* gamma-Y$_{2}$Si$_{2}$O$_{7}$ (P2$_{1}$/c, monoclinic), (010)-oriented surface, terminated by O over O and Y: r²SCAN surface relaxation Δz of the outer O atoms (relative to the slab center, outward positive) -0.01 Å
* rhombohedral Sc$_{4}$RhPt$_{2}$Zn (R$\bar{3}$m, rhombohedral), (10$\bar{1}$1)-oriented surface, terminated by a half-occupied layer of Zn over Sc: r²SCAN surface relaxation Δz of the outer Zn atoms (relative to the slab center, outward positive) -0.04 Å
* Ruddlesden–Popper NaPrTiO$_{4}$, (101)-oriented surface, terminated by O (out of TiO) over Ti (out of TiO) and 2 O: r²SCAN surface relaxation Δz of the outer O atoms (relative to the slab center, outward positive) 0.30 Å
* orthorhombic BaLa$_{2}$O$_{4}$ (Pnma, orthorhombic), (100)-oriented surface, terminated by a half-occupied layer of Ba over O: r²SCAN surface relaxation Δz of the outer Ba atoms (relative to the slab center, outward positive) -0.17 Å